First-principles data

crystal  symmetry  system  method  remark  result  observed
B2 NiAl  Pm-3m, no. 221  -  PBE  -  electronic DOS in a window of about ±0.2 eV centered on the Fermi energy 0.428 states/eV per atom; mean magnitude of the group velocity on the Fermi surface 7.203 10⁵ m/s; Voigt–Reuss–Hill shear modulus 71.16 GPa; Young's modulus (Voigt–Reuss–Hill average) 186.1 GPa; C11 205.2 GPa; C12 138.7 GPa  shear modulus = 71.5 GPa (B2, 298 K), Young's modulus = 190 GPa, C11 = 212 GPa (B2, single crystal, 298 K), C12 = 135.4 GPa (single crystal)
NbWCN  Pmm2  -4.5% biaxial strain in the (010) plane  LDA  -  electronic DOS in a window of about ±0.2 eV centered on the Fermi energy 0.136 states/eV per atom  -
B2 RhAl  Pm-3m  at 5 GPa  r2SCAN  -  electronic DOS in a window of about ±0.2 eV centered on the Fermi energy 0.223 states/eV per atom; mean magnitude of the group velocity on the Fermi surface 6.332 10⁵ m/s; Drude plasma energy ħω_p averaged over directions 5.014 eV; product of resistivity and electron mean free path, averaged over directions 17.41 10⁻¹⁶ Ω m²  -
TaWO4  P-6m2  +1.5% biaxial strain in the (0001) plane  r²SCAN+SOC  -  electronic DOS in a window of about ±0.2 eV centered on the Fermi energy 0.469 states/eV per atom  -
tetragonal ScFeBC  P4mm, no. 99  -  PW91  -  electronic DOS in a window of about ±0.2 eV centered on the Fermi energy 0.562 states/eV per atom; spin polarization near the Fermi level -46.83 %; largest local magnetic moment (spin contribution) 1.602 μB  -
tetragonal CoRh2NiAl4 intermetallic  I4mm, no. 107  -  WC  -  electronic DOS in a window of about ±0.2 eV centered on the Fermi energy 0.444 states/eV per atom  -
tetragonal Ga2BC2  I4/mmm, no. 139  -  PBEsol  -  electronic DOS in a window of about ±0.2 eV centered on the Fermi energy 0.151 states/eV per atom  -
IrNiCu2  P4mm  -  MS2  -  electronic DOS in a window of about ±0.2 eV centered on the Fermi energy 1.024 states/eV per atom; mean magnitude of the group velocity on the Fermi surface 2.723 10⁵ m/s  -
hexagonal tungsten phosphide (WP)  P-6m2, no. 187  -  PBE  -  electronic DOS in a window of about ±0.2 eV centered on the Fermi energy 0.377 states/eV per atom; mean magnitude of the group velocity on the Fermi surface 6.878 10⁵ m/s; Voigt–Reuss–Hill shear modulus 145.1 GPa; Young's modulus (Voigt–Reuss–Hill average) 362.8 GPa; C11 371.7 GPa; C12 135.1 GPa  -
cubic Ag  Fm-3m, no. 225  -  WC  -  electronic DOS in a window of about ±0.2 eV centered on the Fermi energy 0.276 states/eV per atom; mean magnitude of the group velocity on the Fermi surface 13.88 10⁵ m/s; Voigt–Reuss–Hill shear modulus 36.86 GPa; Young's modulus (Voigt–Reuss–Hill average) 100.5 GPa; C11 145.5 GPa; C12 110.5 GPa  shear modulus = 30.3 GPa (fcc), Young's modulus = 82.7 GPa (293 K, isotropic aggregate), C11 = 119 GPa (single crystal), C12 = 89.7 GPa (single crystal, 293 K, isothermal)
tetragonal Sn2Pd intermetallic  I4/mmm, no. 139  same cell size and shape as Bi2Pd  PBEsol  -  electronic DOS in a window of about ±0.2 eV centered on the Fermi energy 0.505 states/eV per atom; mean magnitude of the group velocity on the Fermi surface 7.683 10⁵ m/s  -
trigonal copper gallium oxide (CuGaO2)  P3m1, no. 156  -  PBE+D3(BJ)  -  electronic DOS in a window of about ±0.2 eV centered on the Fermi energy 0.406 states/eV per atom; mean magnitude of the group velocity on the Fermi surface 1.262 10⁵ m/s  -
hexagonal AgAl intermetallic  P63/mmc, no. 194  -  PBEsol  -  electronic DOS in a window of about ±0.2 eV centered on the Fermi energy 0.309 states/eV per atom; mean magnitude of the group velocity on the Fermi surface 8.936 10⁵ m/s; Drude plasma energy ħω_p averaged over directions 7.133 eV; Drude ħω_p (ab-plane component) 7.270 eV; intraband plasma energy for polarisation parallel to the c axis 6.852 eV; product of resistivity and electron mean free path, averaged over directions 9.890 10⁻¹⁶ Ω m²  -
tetragonal Nb2CN  P4/mmm, no. 123  -  LDA  -  electronic DOS in a window of about ±0.2 eV centered on the Fermi energy 0.444 states/eV per atom; mean magnitude of the group velocity on the Fermi surface 7.776 10⁵ m/s  -
monoclinic CoPdGeSi  Pm, no. 6  -  LDA  -  electronic DOS in a window of about ±0.2 eV centered on the Fermi energy 0.295 states/eV per atom  -
cubic Cu2IrGa intermetallic  Fm-3m, no. 225  at a pressure of 15 GPa  PBE  -  electronic DOS in a window of about ±0.2 eV centered on the Fermi energy 0.420 states/eV per atom; mean magnitude of the group velocity on the Fermi surface 7.154 10⁵ m/s  -
Sr2HfRuO6  C2/m  -2% biaxial strain in the (001) plane  PBE  -  electronic DOS in a window of about ±0.2 eV centered on the Fermi energy 0.276 states/eV per atom; spin polarization near the Fermi level -98.55 %; largest local magnetic moment (spin contribution) 1.395 μB; ΔE vs. the undeformed cell 8.901 meV per atom; ⟨σ∥⟩ (tension positive) -5.311 GPa  -
tetragonal Fe3PtNi4 intermetallic  P4/mmm, no. 123  +0.5% uniaxial deformation along [001]  PBEsol  -  electronic DOS in a window of about ±0.2 eV centered on the Fermi energy 0.758 states/eV per atom; spin polarization near the Fermi level -54.55 %; largest local magnetic moment (spin contribution) 2.792 μB; ΔE vs. the undeformed cell 0.170 meV per atom; applied uniaxial stress (σ > 0 for tension) 0.772 GPa  -
LaAsP2  C2/m  -1.5% biaxial strain in the (010) plane  r2SCAN  -  electronic DOS in a window of about ±0.2 eV centered on the Fermi energy 0.382 states/eV per atom; ΔE vs. the undeformed cell 3.979 meV per atom; ⟨σ∥⟩ (tension positive) -2.050 GPa  -
orthorhombic Ru3Co intermetallic  Pmm2, no. 25  -  r2SCAN  -  electronic DOS in a window of about ±0.2 eV centered on the Fermi energy 0.958 states/eV per atom; mean magnitude of the group velocity on the Fermi surface 3.975 10⁵ m/s; spin polarization near the Fermi level -1.43 %; largest local magnetic moment (spin contribution) 1.394 μB  -
ZrSi2C2Sn  P3m1  -  LDA  -  electronic DOS in a window of about ±0.2 eV centered on the Fermi energy 0.357 states/eV per atom  -
monoclinic Nb4AsP3  C2, no. 5  +2.25% biaxial strain in (010), no Poisson relaxation  r2SCAN  doubtful  electronic DOS in a window of about ±0.2 eV centered on the Fermi energy 0.113 states/eV per atom  -
rhombohedral CoNi2TeO6  R3, no. 146  sheared by +4.5% between the [11-20] and [0001] axes  PBE  doubtful  electronic DOS in a window of about ±0.2 eV centered on the Fermi energy 0.210 states/eV per atom; spin polarization near the Fermi level -96.00 %; ΔE vs. the undeformed cell 4.954 meV per atom  -
tetragonal Li2Be2CTe  P4mm, no. 99  at a pressure of 20 GPa  LDA  -  electronic DOS in a window of about ±0.2 eV centered on the Fermi energy 0.181 states/eV per atom  -
Cu3Ni  I4/mmm  -  r2SCAN  -  electronic DOS in a window of about ±0.2 eV centered on the Fermi energy 0.432 states/eV per atom; mean magnitude of the group velocity on the Fermi surface 5.908 10⁵ m/s  -
rhombohedral sodium niobium oxide (NaNbO2)  R-3m, no. 166  -  optB88-vdW  -  electronic DOS in a window of about ±0.2 eV centered on the Fermi energy 0.360 states/eV per atom  -
rhombohedral Li4Au2GaPb intermetallic  R3m, no. 160  -2% biaxial strain parallel to (10-10)  PBE  -  electronic DOS in a window of about ±0.2 eV centered on the Fermi energy 0.286 states/eV per atom; ΔE vs. the undeformed cell 3.740 meV per atom; ⟨σ∥⟩ (tension positive) -1.633 GPa  -
Sn2PBr  Amm2  at 1.5 GPa  optB86b-vdW  doubtful  electronic DOS in a window of about ±0.2 eV centered on the Fermi energy 0.059 states/eV per atom  -
monoclinic AgNi5Sn2 intermetallic  Pm, no. 6  -  LDA  -  electronic DOS in a window of about ±0.2 eV centered on the Fermi energy 0.598 states/eV per atom  -
trigonal In2AlNAs2  P3m1, no. 156  at a pressure of 4.5 GPa  LDA  -  electronic DOS in a window of about ±0.2 eV centered on the Fermi energy 0.191 states/eV per atom  -
tetragonal titanium tungsten chromium carbide (TiWCr2C2)  P4mm, no. 99  -  vdW-DF-cx  -  electronic DOS in a window of about ±0.2 eV centered on the Fermi energy 0.597 states/eV per atom  -
NiAg  R-3m  +1.5% uniaxial strain along [0001], other dimensions held  PBEsol  doubtful  electronic DOS in a window of about ±0.2 eV centered on the Fermi energy 1.034 states/eV per atom  -